First-principles data

clean TiN(100) surface, C atom (bonded to 2 H, N and C; C-N 1.48 Å, C-C 1.52 Å; one of 3 alike) of intact adsorbed Hf(NEtMe)4, adsorption density 0.56 nm⁻² / r²SCAN ΔSCF on r²SCAN+rVV10 geometries (remark: not checked against measurements) / initial-state part of the C 1s shift (relative to C bonded to 2 H, N and C in gaseous Hf(NEtMe)4, after adding the adsorbate-free surface's work function): 0.64 eV